PBEsol predicts that trigonal Sc4TiMnNi6 (P-3m1) has a formation energy of -0.43 eV per atom.
HSE12s predicts that a neutral Zn antisite on the Pt site (ZnPt) in cubic PtZn3 (Pm-3m) (32-site supercell) has a density of states within about 0.4 eV of the Fermi level of 0.249 states/eV per atom.
HSE06 gives monoclinic Ru6Cu2IrCo6 (Cm) (remark: not the ground state) a density of states within about 0.4 eV of the Fermi level of 0.509 states/eV per atom, a spin polarisation near the Fermi level of -12.90 % and a largest spin moment on one atom of 2.179 μB.
PBEsol gives Pt substituting for Rh (PtRh) in tetragonal HfRh2Ga (I4/mmm) (1-in-16 replacement) a substitution energy of 0.00 eV.
sX-LDA gives monoclinic TeS2 (C2) (remark: doubtful: the step to a band edge, which was taken from another method's bands, may not hold here) a calculated band gap of 1.67 eV.
PBEsol0 predicts that Ni substituting for Cd (NiCd) in chalcopyrite CdSiP2 (1-in-10 replacement) has a calculated gap between filled and empty levels of 1.638 eV.
HSE06 gives trigonal TlNO2(10-10) surface (P3_121) (15.9 Å thick film) (remark: doubtful: the cells may differ in a second way, such as a distortion that only some of them made, so their differences needn't come from the stated change) an electron affinity of 2.74 eV.
PBEsol predicts that a neutral interstitial O atom (O_i) in rhombohedral Sr3Ni3Ga4 (R3m) (30-atom supercell, referenced to the pure elements) has a formation energy of -3.45 eV.